La$_2$ThPO$_4$ [No. 10] by DFT (r2SCAN) -> magnetic moment 0.00 μB per atom
H in W doped with 10 ppm Os at T = 250 °C by our DFT code (LDA) -> trap's binding energy 0.120 eV, log10 of the permeability in mol/(m s Pa^½) -15.44
+0.5%-strained H$_2$P–Si(O)–Si–H dimer configuration by VASP (PBE, half hole) -> O 1s shift -1.71 eV, Si 2p shift of the left atom 0.58 eV
Na$_3$VO$_4$ [No. 14] by DFT (r2SCAN) -> density 2.99 g/cm³, energy above competing phases 13 meV/atom, cohesive energy 4.74 eV/atom; vs experiment: Na3VO4 (cubic): density = 2.722 g/cm³